Task: estimate the one-shot HSE06 on r2SCAN+rVV10 orbitals and geometries result for an isolated slab with 8 metal-atom layers built from bulk P42/nmc ZrO₂ in the (101) orientation (orientation given for a 3.6 × 3.6 × 5.2 Å bulk cell, uncapped film at its equilibrium in-plane lattice constants, areas referred to the as-cut film) (remark: not checked against measurements).
Answer: surface energy (mean of both faces) 1.05 J/m2, energy relative to the bulk monoclinic (P21/c) phase 282.5 meV per cation and energy of the crystal that it was cut from relative to the bulk monoclinic (P21/c) phase 96.6 meV per cation

Q: What does one-shot HSE06 on r2SCAN+rVV10 orbitals and geometries give for a substrate-free Hf₀.₅Zr₀.₅O₂ film 8 cation layers thick, cut parallel to the (1̄01) plane of the monoclinic P21/c crystal (planes occupied alternately by Hf and Zr, each termination modified by 1 × (2 N instead of 3 O) in a 35 Å² cell) (remark: not checked against measurements)?
A: The surface energy (mean of both faces, relative to the crystal and free NH3 and H2O at 0 K) is 3.23 J/m2, the energy relative to the bulk monoclinic (P21/c) phase and free NH3 and H2O at 0 K is 881.5 meV per cation, the energy change from the bare film (per 3 O replaced by 2 N, taking up NH3 and giving off H2O, negative if favorable) is 3.959 eV and the change in ionisation energy from the bare film (from the bulk band edge, mean of both faces) is 0.27 eV.